Simulation summary

| Compound | Theory | Remark | Energy of the quartet relative to the doublet [kJ/mol] |
|---|---|---|---|
| gaseous Ru(N(CH3)2)F4 | ωB97M-V//ωB97X-D3(BJ) | - | 20.4 |
| gaseous Rh(NH2)3F3 | PW6B95-D3(BJ)//ωB97X-D3(BJ) | spin-contaminated | 13.4 |